Simulation summary

Task: estimate the PBEsol on HSE06 geometries result for Sc on Hf's site next to Sc on Hf's site in HfZrO4 [Pc] (polar orthorhombic phase, Hf and Zr in alternate (001) planes, charge -1, spin 1/2, about C1 symmetry, nucleus: Zr with 7 O at 2.04 to 2.25 Å, 2.25 Å from the atom with the most spin) (remark: this charge is never the stable one; the isotropic part lacks core polarization).
Answer: ⁹¹Zr anisotropic hyperfine coupling constant b (A∥ = a + 2b) 0.35 MHz

Q: What does DD-PBE0 on HSE06 geometries give for the Zr_{C} defect in diamond (C) (charge +1, spin 1/2, about Cs symmetry, nucleus: Zr with 12 C at 1.90 to 2.65 Å, part of the defect, 1.9 Å from the atom with the most spin) (remark: the isotropic part lacks core polarization)?
A: The ⁹¹Zr anisotropic hyperfine coupling constant b (A∥ = a + 2b) is -29.1 MHz.

Task: estimate the r²SCAN on HSE06 geometries result for the Os_{Zr} defect in monoclinic ZrO2 [No. 14] (charge 0, spin 1, about C1 symmetry, nucleus: Zr with 7 O at 2.06 to 2.33 Å, 3.36 Å from the atom with the most spin) (remark: hardly checked against measurements for such a metal; the isotropic part lacks core polarization; in a test radical the isotropic part was over 25% off the all-electron value).
Answer: ⁹¹Zr anisotropic hyperfine coupling constant b (A∥ = a + 2b) -0.69 MHz

Task: estimate the r²SCAN on HSE06 geometries result for the C_{O}–Zr_{Hf} center in ferroelectric orthorhombic HfO2 (charge -1, spin 1/2, on the O site with 4 Hf at a mean 2.18 Å, about C1 symmetry, nucleus: Zr with 6 O at 2.05 to 2.29 Å and 1 C at 2.19 Å, part of the defect, 2.19 Å from the atom with the most spin) (remark: this charge is never the stable one; the electron may be partly the host's own; the isotropic part lacks core polarization; in a test radical the isotropic part was over 25% off the all-electron value).
Answer: ⁹¹Zr anisotropic hyperfine coupling constant b (A∥ = a + 2b) -8.67 MHz